Simulation summary

Crystal, Symmetry, Functional, Formation energy [eV/atom], experiment
rhombohedral CdAl4As4Se, R3m, DFT (PBEsol), -0.46, -
monoclinic Zr8AgAuIn2, C2/m, DFT (PBEsol), -0.26, -
orthorhombic aluminum arsenate, Cmmm, OFR2, -2.02, AlAsO4 (P3121): formation enthalpy -1431.1 kJ/mol (298.15 K)
LiNO3, R32, vdW-DF-cx, -1.24, LiNO3 (R-3c): formation enthalpy -483.1 kJ/mol (298 K)